Computed values

CuAu-I ordered In0.5Ga0.5As (No. 115), tellurium dopant on an arsenic site next to an arsenic vacancy, In and Ga in alternate (001) planes (the real alloy is mostly random), charge +2
functional: r2SCAN
remark: such values missed their lab check; one k-point can split like atoms by about 0.3 eV
initial-state As 3d core-level shift ΔEB with respect to the perfect crystal for the atom at 3.4 Å from the defect centre: 0.53 eV
initial-state As 3d core-level shift ΔEB with respect to the perfect crystal for the atom at 3.6 Å from the defect centre: 0.28 eV
initial-state ΔEB(As 3d), defective minus perfect crystal, for a single atom 4.6 Å from the defect centre (lower signed value of 2 site types there): 0.30 eV
initial-state ΔEB(As 3d) w.r.t. perfect crystal (one atom at r = 4.6 Å from defect center, higher-valued of 2 site types at this r): 0.56 eV
initial-state As 3d core-level shift ΔEB with respect to the perfect crystal for the atom at 5.3 Å from the defect centre: 0.49 eV
initial-state As 3d core-level shift (CLS) in binding energy vs. pristine bulk, mean over 2 atoms 5.4 Å from the defect centre: 0.53 eV